Simulation summary

- MnMgSe2 (R3m, No. 160): r2SCAN+rVV10 shifted to the HSE06 gap onset of direct absorption at 1 per μm 3.28 eV, calculated onset above band gap 0.09 eV, onset of direct absorption at 10 per μm 3.71 eV, direct absorption at 589 nm 0.00 per μm, efficiency of an ideal solar cell 0.5 μm thick by direct absorption 2.3 %
- CrRaF4 (I4/mcm, No. 140): r2SCAN+U shifted to the HSE06 gap onset of direct absorption at 1 per μm 4.86 eV, calculated onset above band gap 0.50 eV, onset of direct absorption at 10 per μm 6.63 eV, direct absorption at 589 nm 0.00 per μm, efficiency of an ideal solar cell 0.5 μm thick by direct absorption 0.0 %